Calculated properties

rev-vdW-DF2 predicts that PbZrO3 (lead zirconate) in P4mm, no. 99 (using the PbTiO3 cell parameters) has a reciprocal of the direction-averaged inverse hole effective mass of 0.440 m_e.
optB88-vdW predicts that TiSiO4 in F-43m (remark: doubtful) has a reciprocal of the direction-averaged inverse hole effective mass of 1.624 m_e.
DFT-PBEsol predicts that Fe3CrO6 in R3, no. 146 (remark: doubtful: the gap is so narrow that the bands may be inverted) has a reciprocal of the direction-averaged inverse hole effective mass of 1.824 m_e.
GLLB-SC gives SnO (tin monoxide) in Cmc21, no. 36 (at 6 GPa) a reciprocal of the direction-averaged inverse hole effective mass of 0.919 m_e.
DFT-PBE predicts that SnHfSr2O6 in Fm-3m, no. 225 (at 2 GPa) (remark: doubtful) has a reciprocal of the direction-averaged inverse hole effective mass of 1.236 m_e.
DFT-PBEsol predicts that a freestanding sheet of GeS (germanium monosulfide) (+2.4% in-plane biaxial strain) has a reciprocal of the direction-averaged inverse hole effective mass of 0.271 m_e, an E_strain of 8.052 meV per atom and an average in-plane stress σ2D (+ tensile, − compressive) of 1.423 N/m.
DFT (LDA) gives YAlO3 in R32 (-1% uniaxial strain along [0001]) (remark: doubtful) a reciprocal of the direction-averaged inverse hole effective mass of 1.703 m_e.
r2SCAN+rVV10 gives ZrSi3C4 in P3m1, no. 156 a reciprocal of the direction-averaged inverse hole effective mass of 2.071 m_e.
DFT-r2SCAN predicts that Sn4Se5S3 in Cm, no. 8 (ε_biax = +2% in the (010) plane) (remark: doubtful) has a reciprocal of the direction-averaged inverse hole effective mass of 0.671 m_e.
DFT-PBEsol gives YTaO4 (yttrium tantalate) in P21, no. 4 ((001) biaxial strain, ε∥ = +2.4%, ε⊥ = 0) a reciprocal of the direction-averaged inverse hole effective mass of 1.918 m_e, an E_strain of 18.16 meV per atom and a mean in-plane normal stress in the tension-positive convention of 10.13 GPa.
rev-vdW-DF2 gives VIn2PO8 in Amm2, no. 38 a reciprocal of the direction-averaged inverse hole effective mass of 1.689 m_e.
MS2 gives BaSrHf2O6 in P4/mmm (+1.6% biaxial strain in the (110) plane) (remark: doubtful) a reciprocal of the direction-averaged inverse hole effective mass of 1.221 m_e.
DFT-r2SCAN gives SrGa2Se4 (strontium selenogallate) in Cccm, no. 66 (remark: doubtful) a reciprocal of the direction-averaged inverse hole effective mass of 0.699 m_e.
revPBE+D3(BJ) gives anti-CdCl2-type cesium oxide in R-3m, no. 166 (ε_biax = -2.25% in the (0001) plane) a reciprocal of the direction-averaged inverse hole effective mass of 2.268 m_e, an E_strain of 3.588 meV per atom and a mean in-plane normal stress in the tension-positive convention of -0.797 GPa.
DFT-PBE gives SnAl2ZnN4 in Pm, no. 6 a reciprocal of the direction-averaged inverse hole effective mass of 0.510 m_e.
DFT-r2SCAN gives WPbBa2O6 in I4/m, no. 87 a reciprocal of the direction-averaged inverse hole effective mass of 0.406 m_e.